First-principles data

## Pd3Pt2Ag3 (Amm2, orthorhombic)
PET-OMAD-S (machine-learned potential) results
volume: 15 Å³ per atom

## Hf5Te8 (C2/m, monoclinic)
MACE-MPA-0 (machine-learned potential) results
volume: 29 Å³ per atom